Simulation summary

the Bethe-Salpeter equation (on r2SCAN's bands) run on SO2 in Aea2, No. 41 finished: BSE-calculated electron–hole binding energy of the lowest-lying spin-singlet exciton = 3.655 eV, E(S1) − E(T1) = 1117.9 meV, oscillator strength of the first bright exciton along its strongest polarization direction = 0.4 per nm³, total oscillator strength of the first bright excitonic transition = 0.12 per nm³, energy of the first non-dark singlet exciton relative to the lowest singlet = 0.000 meV, energy separation from S1 to the first bright excitonic state = 0.000 meV
DFT (r2SCAN) run on Ba2AlPaO6 in Fm-3m finished: calculated direct band gap = 3.59 eV
r2SCAN+rVV10 run on MgCdI4 in R-3m finished: LTC in the direction of easiest heat flow at 300 K from the phonon Boltzmann equation at the r2SCAN level = 1.97 W m⁻¹ K⁻¹
DFT (r2SCAN) run on ZnHfN2 in P3m1, No. 156 finished: density ρ = 9.37 g/cm^3, decomposition energy (negative if stable) = -69 meV/atom, energy of cohesion = 5.53 eV atom⁻¹
Boltzmann equation in PET-MAD, on a structure that the potential relaxed and DFT didn't run on K3NiH4Cl in P4/nmm, No. 129, temperature: 300 finished: average lattice thermal conductivity at 300 K from the Boltzmann transport equation with a machine-learned potential = 1.36 W m⁻¹ K⁻¹, lattice thermal conductivity (LTC) along the highest-LTC direction, MLFF-based BTE, 300 K = 1.48 W m⁻¹ K⁻¹, lowest principal lattice thermal conductivity (LTC) at 300 K from a phonon BTE calculation with a machine learning potential (MLP) = 1.13 W m⁻¹ K⁻¹, ratio of κL along the most conductive direction to that along the least conductive at 300 K (Boltzmann transport, ML interatomic potential) = 1.31, orientation-averaged phonon thermal conductivity at 300 K excluding phonon-isotope scattering (BTE with MLIP force constants) = 1.37 W m⁻¹ K⁻¹, average phonon linewidth-to-frequency ratio at 300 K from the Boltzmann transport equation with a machine-learned interatomic potential = 4.70 %
r2SCAN, static, by perturbation theory run on Nb3TeIBr3Cl3 in P3m1 finished: largest static nonlinear optical coefficient d for parallel polarisations = 119.26 pm/V, static Kurtz–Perry effective NLO coefficient dKP = 48.58 pm/V
DFT-PBEsol run on Zn(OH)2·H2O in P1, No. 1, (1-10) slab finished: surface energy γ = 0.38 J/m^2
DFT (r2SCAN) run on LiAl5S8 in I-4m2, No. 119 finished: rigidity modulus = 27 GPa, Young's modulus of elasticity = 69 GPa